First-principles data

Q: What does PET-MAD-S 1.6 (machine-learned potential) give for Hf2PtPd in P4/mmm (remark: doubtful: it relaxed to a cell whose proportions differ from the given one's by over 8%)?
A: The formation enthalpy is -0.82 eV/atom.

Q: What does r2SCAN-L give for ZrNb3C2N2 in P4/mmm?
A: The volume is 11.4 Å3/atom.

Task: estimate the PBEsol+DMFT result for Ni2SnIn in P4/mmm.
Answer: maximum long-time d-shell magnetic moment in the paramagnetic phase 0.031 μ_B, maximum instantaneous local moment of a d shell 0.919 μ_B and quasiparticle mass renormalisation 1.182

Task: estimate the DFT-LDA result for MgSnO2 in I4mm ((100) in-plane biaxial strain of +1%).
Answer: wavenumber of the lowest-lying optical phonon at the Brillouin zone centre (negative if imaginary) 221.0 1/cm

Task: estimate the OFR2 result for WRh2Ni in I4/mmm.
Answer: formation enthalpy -0.19 eV/atom

Task: estimate the DFT (PBEsol) result for CaZnGa2Al in I-4m2 ((001) in-plane biaxial strain of -1.5%).
Answer: D(E) averaged from about 0.2 eV below to about 0.2 eV above EF 0.198 states/eV per atom, strain energy 3.734 meV per atom and half-trace of the in-plane stress tensor (compression negative) -2.171 GPa

Task: estimate the r2SCAN meta-GGA result for Sc2LiCuO4 in R-3m (SL with (m, n) = (2, 2)).
Answer: volume 12.7 Å3/atom

Q: What does r2SCAN meta-GGA give for TaV3CN in Cm (remark: doubtful: the cells may differ in a second way, such as a distortion that only some of them made, so their differences needn't come from the stated change)?
A: The electron-phonon interaction constant lambda is 0.413 and the 300 K electron mean free path is 5.262 nm.

Q: What does r2SCAN+rVV10 give for Cd2MnICl5 in Cm (remark: doubtful)?
A: The directionally averaged hole effective mass (harmonic mean) is 1.380 m_e.

Q: What does HSE06 hybrid DFT give for Na2BaSrAs2 in P-4m2?
A: The computed Eg (direct) is 1.745 eV and the directionally averaged hole effective mass (harmonic mean) is 1.095 m_e.

Task: estimate the HSE06 hybrid DFT result for BeLiAgGeS4 in I-4.
Answer: volume 19.0 Å3/atom

Q: What does r2SCAN meta-GGA give for Ba3Sb2O8 in R-3m (+1.2% biaxial strain in the (0001) plane) (remark: without LO-TO splitting)?
A: The highest Γ-point phonon frequency is 774 1/cm.

Q: What does r2SCAN+D3(BJ) give for Sc3GaC in P63/mmc?
A: The volume is 17.7 Å3/atom.

Task: estimate the r2SCAN meta-GGA result for ZrMoN in P4/nmm.
Answer: formation enthalpy -1.28 eV/atom

Task: estimate the r2SCAN meta-GGA result for Al2Si2O7 in C2/m.
Answer: volume 9.8 Å3/atom

Task: estimate the PET-OMAD-S (machine-learned potential) result for Pt2Mo-type VNi2 in Immm ([001] axis strained uniaxially by +2%) (remark: without LO-TO splitting).
Answer: highest Γ-point phonon frequency 276 1/cm

Task: estimate the r2SCAN meta-GGA result for BaMgAl2Si in Imm2.
Answer: cell length a 4.598 Å, unit-cell edge length b 4.630 Å, c lattice constant 11.13 Å, mass density 3.416 g/cm3 and average nearest-neighbor distance ⟨dNN⟩ 2.818 Å

Q: What does DFT (PBEsol) give for Hf6Nb2VIn3 in Cmmm?
A: The transverse wave speed cT in a polycrystalline solid is 2.047 km/s and the Debye temperature (elastic) is 251.6 K.

Task: estimate the r2SCAN meta-GGA result for Fr2Tl2IBr3 in Pm.
Answer: average high-frequency dielectric constant 3.353 and long-wavelength index of refraction (isotropic average) 1.831

Q: What does PET-OMat-S (machine-learned potential) give for TaAu2 in P63/mmc?
A: The volume is 17.9 Å3/atom.

Task: estimate the DFT (PBEsol) result for Cs2PtCl2Br2 in Pmm2 ((001) in-plane biaxial strain of -1%).
Answer: ε(0) 5.2

Q: What does LDA+SOC give for TaO in R-3m (at the lattice parameters of VO)?
A: The D(E) averaged from about 0.2 eV below to about 0.2 eV above EF is 0.320 states/eV per atom and the mean Fermi speed is 9.995 10⁵ m/s.

Q: What does AM05 give for La3Ge in I4/mmm (at the lattice parameters of La3Sn)?
A: The D(E) averaged from about 0.2 eV below to about 0.2 eV above EF is 1.275 states/eV per atom and the mean Fermi speed is 3.728 10⁵ m/s.

Q: What does rVV10 give for WReS3Te in P3m1 (strained +2.25% in shear between [0001] and [1-100]) (remark: without LO-TO splitting)?
A: The highest Γ-point phonon frequency is 405 1/cm.